Computed values

Q: What does GW (G0W0 from PBE) give for cesium strontium bromide in P1 (under an applied pressure of 4 GPa)?
A: The calculated band gap is 6.48 eV.

Task: estimate the rigid-ion Morse (force field) result for BaCaTi$_2$O$_6$ in Cmcm (remark: doubtful).
Answer: volume 12.1 Å³ per atom

Q: What does DFT (r2SCAN) give for hexagonal tungsten silicide (remark: doubtful: the gap is so narrow that the bands may be crossed or inverted)?
A: The calculated band gap is 0.13 eV.
Measurements on WSi2 (hexagonal, P6222) find a band gap of 0.4 eV (film, thermal gap from intrinsic region above 800 K, metastable phase, sheet resistivity vs temperature).

Q: What does WC give for CsCl-type IrAl?
A: The mean Fermi velocity is 3.909 10⁵ m/s.

Task: estimate the DFT (PBEsol) result for a sheet of GaSbTe$_3$ (at the lattice parameters of InSbTe$_3$) (remark: doubtful).
Answer: work function 4.91 eV

Task: estimate the DFT (PBE) result for a sheet of dithallium oxide (ε$_{biax}$ = -1.5% in plane).
Answer: ionization energy 4.75 eV

Task: estimate the SevenNet-l3i5 (machine-learned potential) result for HfSnO4 in P21/m.
Answer: formation energy -2.51 eV per atom

Q: What does DFT (PBEsol) give for Na$_3$CaLuSe$_4$ in P-43m?
A: The static dielectric constant is 7.5.

Task: estimate the DFT (PBE) result for WTa$_2$Ge$_2$Si$_4$ in C2.
Answer: formation energy -0.28 eV per atom

Task: estimate the PET-OMat-S (machine-learned potential) result for In6NP3Sb2 in P3m1 (-1.6% uniaxial strain along [1-100]).
Answer: volume 27.5 Å³ per atom

Q: What does PBE+D3(BJ) give for SnSSe in P3m1 (-1.2% uniaxial strain along [1-100]) (remark: doubtful)?
A: The hole mass (harmonic mean over directions) is 0.594 m_e.

Q: What does DFT (PBEsol) give for TaVO$_4$ in P-42$_1$m (at the lattice parameters of TaNbO$_4$)?
A: The density of states within about 0.4 eV of the Fermi level is 0.372 states/eV per atom and the spin polarisation near the Fermi level is 89.45 %.

Q: What does AM05 give for ScOH in Fddd (under an applied pressure of 9 GPa)?
A: The calculated band gap is 1.42 eV.

Q: What does rev-vdW-DF2 give for Ru$_2$Cl$_5$Br in Amm2 ((001) in-plane biaxial strain of -3%)?
A: The volume is 22.0 Å³ per atom.

Task: estimate the DFT (PBE) result for titanium(IV) oxide in P6$_2$22 (biaxially strained by +2% in the (10-10) plane, cell otherwise fixed).
Answer: energy relative to the unstrained cell 7.854 meV/atom and mean in-plane stress, positive in tension 3.300 GPa

Q: What does DFT (PBE) give for magnesium selenide in P6$_3$mc?
A: The hole mass (harmonic mean over directions) is 0.561 m_e.